We ran LDA on ZrNiGe (010) in Pnma (7.7 Å thick layer) (remark: doubtful: it includes the strain energy of another functional's geometry) and found that its specific surface energy is 2.47 J/m2.
We ran PET-OMAD-S (machine-learned potential) on InGa$_2$As$_3$ (110) in C222$_1$ (5.5 Å thick layer) and found that its specific surface energy is 0.67 J/m2.
When the (110) surface of Nb5IrRh4 in P4/mmm (4.0 Å film) is calculated with GAM (remark: doubtful: it includes the strain energy of another functional's geometry), the specific surface energy is 2.73 J/m2.
We ran r2SCAN on LaCuGe$_2$ (001) in Cmcm (8.4 Å thick layer) and found that its specific surface energy is 0.99 J/m2.
We ran SevenNet-l3i5 (machine-learned potential) on trigonal Na$_3$InCl$_6$ (0001) (6.2 Å thick layer) and found that its specific surface energy is 0.15 J/m2.
We ran LDA on cobalt phosphosulfide (010) in Pmn2$_1$ (13.1 Å thick layer) (remark: doubtful: it includes the strain energy of another functional's geometry) and found that its specific surface energy is 1.97 J/m2.
When the (100) surface of La5Ir2Zn5 in C2/m (5.7 Å film) is calculated with PBEsol, the specific surface energy is 1.02 J/m2.
When Ba$_2$PdPH (010) in P2$_1$/m (6.6 Å thick layer) is calculated with PET-MAD-S 1.6 (machine-learned potential), the specific surface energy is 0.62 J/m2.
We ran PBEsol on InScO$_3$ (11$\bar{2}$0) in P6$_3$/mmc (6.9 Å thick layer) and found that its specific surface energy is 1.23 J/m2.
We ran TPSS on Al$_2$AsBi (110) in I$\bar{4}$2d (10.6 Å thick layer) (remark: doubtful: it includes the strain energy of another functional's geometry) and found that its specific surface energy is 0.52 J/m2.
When the (010) surface of Sr4Cu2Al3 in C2/m (4.0 Å film) is calculated with HSE06 (remark: doubtful: it includes the strain energy of another functional's geometry), the specific surface energy is 0.68 J/m2.
We ran PBEsol on the (010) surface of FrPbBi in Imm2 (14.3 Å film) and found that its specific surface energy is 0.19 J/m2.
When YCuSTe (010) in P2$_1$/c (11.0 Å thick layer) is calculated with HSE06, the specific surface energy is 0.78 J/m2.
We ran HSE06 on Ba$_2$HgAsSb (010) in P2$_1$/m (9.4 Å thick layer) and found that its specific surface energy is 0.55 J/m2.
We ran r2SCAN on Mg$_2$Cr$_2$O$_7$ (110) in C2/m (14.8 Å thick layer) and found that its specific surface energy is 0.61 J/m2.
When Sc$_3$PtGa$_2$Al$_3$ (10$\bar{1}$0) in P$\bar{6}$2m (17.3 Å thick layer) is calculated with r²SCAN+D3(BJ)-ATM (remark: doubtful: it includes the strain energy of another functional's geometry), the specific surface energy is 1.93 J/m2.